{"compound": "RuLaNaCsO6", "space_group": "F-43m", "method": "SevenNet-l3i5 (machine-learned potential)", "alloy formation enthalpy from the Fm-3m parent compounds Cs2LaRuO6 and Na2LaRuO6 [meV/atom]": 5.966}